Simulation summary

Compound & Symmetry & System & Functional & Remark & Result \\
\hline
tetragonal strontium titanate & I4/mcm & Ag$_{Ti}$ center, charge -1, spin 1, about C1 symmetry, nucleus: O with 1 Ti at 1.88 Å, 1 Ag at 2.08 Å and 4 Sr at 2.59 to 2.92 Å, 2.08 Å from the atom with the most spin, mean of 3 alike & DD-PBE0 on HSE06 geometries & some of the distortion may be the host's own & ¹⁷O isotropic hyperfine coupling constant -37.4 MHz; ¹⁷O anisotropic HFCC A$_{aniso}$ (A∥ = A$_{iso}$ + 2A_aniso) -14.5 MHz; electric quadrupole interaction constant eQV_zz/h of O-17 -4.69 MHz; net unpaired spin inside the atomic Voronoi polyhedron 0.171 electrons \\
bixbyite yttrium oxide & - & nearest-neighbor F$_{O}$–Hf$_{Y}$ pair, charge -2, spin 1, on the Y site with 6 O at a mean 2.28 Å, about C1 symmetry, nucleus: O with 4 Y at 2.21 to 2.32 Å, 2.23 Å from the atom with the most spin & DD-PBE0 on HSE06 geometries & - & ¹⁷O isotropic hyperfine coupling constant -8.36 MHz; ¹⁷O anisotropic HFCC A$_{aniso}$ (A∥ = A$_{iso}$ + 2A_aniso) -1.91 MHz; electric quadrupole interaction constant eQV_zz/h of O-17 0.96 MHz; net unpaired spin inside the atomic Voronoi polyhedron 0.069 electrons \\
monoclinic hafnium oxide & - & nearest-neighbor Sc$_{Hf}$–Si$_{Hf}$ pair, charge 0, spin 1/2, about C1 symmetry, nucleus: O with 1 Si at 1.73 Å and 1 Hf at 2.21 Å, with the most spin & r2SCAN on HSE06 geometries & a lower, rearranged state exists; in a test radical the isotropic part was over 25% off the all-electron value & ¹⁷O isotropic hyperfine coupling constant -92.0 MHz; ¹⁷O anisotropic HFCC A$_{aniso}$ (A∥ = A$_{iso}$ + 2A_aniso) -81.2 MHz \\
m-zirconia & - & In$_{Zr}$ center, charge 0, spin 1/2, about C1 symmetry, nucleus: O with 2 Zr at 2.02 to 2.15 Å and 1 In at 2.12 Å, 3.04 Å from the atom with the most spin & PBEsol on HSE06 geometries & a lower, rearranged state exists & ¹⁷O isotropic hyperfine coupling constant -1.61 MHz; ¹⁷O anisotropic HFCC A$_{aniso}$ (A∥ = A$_{iso}$ + 2A_aniso) -4.75 MHz; electric quadrupole interaction constant eQV_zz/h of O-17 -2.50 MHz; net unpaired spin inside the atomic Voronoi polyhedron 0.029 electrons \\
β-gallium oxide & - & nearest-neighbor In$_{Ga}$–Mg$_{Ga}$ pair, charge 0, spin 1/2, on the Ga site with 6 O at a mean 2.00 Å and the Ga site with 6 O at a mean 2.00 Å, about C1 symmetry, nucleus: O with 2 Ga at 1.91 to 2.09 Å and 1 Mg at 2.13 Å, with the most spin & r2SCAN on HSE06 geometries & in a test radical the isotropic part was over 25% off the all-electron value & ¹⁷O isotropic hyperfine coupling constant -89.1 MHz; ¹⁷O anisotropic HFCC A$_{aniso}$ (A∥ = A$_{iso}$ + 2A_aniso) -108 MHz \\
ordered Hf$_{0.5}$Zr$_{0.5}$O$_{2}$ & Pc & nearest-neighbor C$_{O}$–La$_{Zr}$ pair, polar orthorhombic phase, Hf and Zr in alternate (001) planes, charge 0, spin 1/2, on the O site with 1 Hf and 2 Zr at a mean 2.11 Å, about C1 symmetry, nucleus: O with 1 C at 1.44 Å, 2 Hf at 2.28 to 2.37 Å and 2 Zr at 2.37 to 2.38 Å, 1.44 Å from the atom with the most spin & r2SCAN on HSE06 geometries & in a test radical the isotropic part was over 25% off the all-electron value & ¹⁷O isotropic hyperfine coupling constant -21.4 MHz; ¹⁷O anisotropic HFCC A$_{aniso}$ (A∥ = A$_{iso}$ + 2A_aniso) -14.1 MHz \\
MgO (magnesium oxide) & - & Co$_{Mg}$ center, charge +2, spin 1/2, about D3d symmetry, nucleus: O with 6 Mg at 2.09 to 2.12 Å, 3.62 Å from the atom with the most spin, mean of 6 alike & r2SCAN on HSE06 geometries & in a test radical the isotropic part was over 25% off the all-electron value & ¹⁷O isotropic hyperfine coupling constant -0.34 MHz; ¹⁷O anisotropic HFCC A$_{aniso}$ (A∥ = A$_{iso}$ + 2A_aniso) -0.40 MHz \\
AlN (aluminum nitride) & - & nearest-neighbor O$_{N}$–Ti$_{Al}$ pair, charge -1, spin 3/2, about C1 symmetry, nucleus: O with 3 Al at 1.80 to 1.91 Å and 1 Ti at 2.16 Å, part of the defect, 2.16 Å from the atom with the most spin & DD-PBE0 on HSE06 geometries & - & ¹⁷O isotropic hyperfine coupling constant -21.2 MHz; ¹⁷O anisotropic HFCC A$_{aniso}$ (A∥ = A$_{iso}$ + 2A_aniso) 2.11 MHz; electric quadrupole interaction constant eQV_zz/h of O-17 1.67 MHz; net unpaired spin inside the atomic Voronoi polyhedron 0.129 electrons \\